DFT results

r²SCAN+rVV10 gives Ni5SnSe2 (I4/mmm) a heat of formation of -0.28 eV atom⁻¹.
DFT-PBEsol gives the palladium gold tin antimonide PdAuSnSb (P3m1, no. 156) an electronic DOS in a window of about ±0.2 eV centered on the Fermi energy of 0.390 states/eV per atom, a Fermi velocity averaged over the Fermi surface of 8.775 10⁵ m/s, a G_VRH of 30.05 GPa, a Young's modulus (Voigt–Reuss–Hill average) of 82.35 GPa, an elastic tensor component C11 of 137.6 GPa and an elastic tensor component C12 of 96.33 GPa.
OFR2 gives SrIrZn2 intermetallic (R-3m, no. 166) (remark: doubtful: it includes the strain energy of another functional's geometry) a heat of formation of -0.30 eV atom⁻¹.
TM predicts that K2IrBr6 (potassium hexabromoiridate(IV)) (C2/m, no. 12) (remark: doubtful: it includes the strain energy of another functional's geometry) has a heat of formation of -1.14 eV atom⁻¹.
AM05 gives a neutral V_{S} center (site 4 of 5) in MgZn5S5Se (R3m, no. 160) (vs. pure elements, 36 atoms/cell) (remark: doubtful: it includes the strain energy of another functional's geometry) a defect formation energy of 3.76 eV.
GW (G0W0@r²SCAN) predicts that MgS2O7 (P-1) has a calculated largest energy gap near the Fermi level of 9.719 eV and a calculated energy gap between occupied and unoccupied states of 9.719 eV.
DFT-HSE06 predicts that a (11-20)-oriented surface of strontium platinum nickel oxide Sr2PtNiO6 (R-3, no. 148) (slab thickness = 8.3 Å) has an IP of 6.48 eV.
PET-OMat-S (machine-learned potential) gives SnPb5SeTeS4 (Pm, no. 6) a volume per atom of 29.2 Å³ per atom.
BEEF-vdW gives Li substituting for Pd (site 1 of 7) in Pd13Au3 (Amm2) (1 in 26) an electronic DOS in a window of about ±0.4 eV centered on the Fermi energy of 1.394 states/eV per atom.
DFT-r2SCAN gives a neutral V_{Pt} center in Y5Pt2Ag intermetallic (I4/mcm, no. 140) (vs. pure elements, 32 atoms/cell) a defect formation energy of 3.57 eV.
DFT (LDA) predicts that Ta2SbO7F (Cmmm, no. 65) has an electron effective mass of 0.30 m_0.
DFT-PBEsol predicts that As substituting for P in BaSrPd2P2 (P-3m1) (1 in 8) has an energy of substitution of 0.17 eV.
DFT-r2SCAN predicts that an As_{Si} center in ringwoodite (magnesium orthosilicate) (1 out of 8) has a total magnetic moment per cell of 1 μ_B and a maximum local spin moment of 0.177 μ_B.
DFT (LDA) predicts that a slab model of the (001) surface of Cr2TeO6 (thickness ~9 Å, S replacing the outermost O atoms) (remark: doubtful: the gap is so narrow that the bands may be crossed or inverted) has a calculated band gap Eg of 0.04 eV.
DFT (LDA) predicts that the hafnium silicide Hf5Si4 (P63/mcm, no. 193) has a heat of formation of -0.82 eV atom⁻¹.
r²SCAN-L gives TiCu3Ag5 (Imm2) a magnetic moment of 0.17 μB/atom.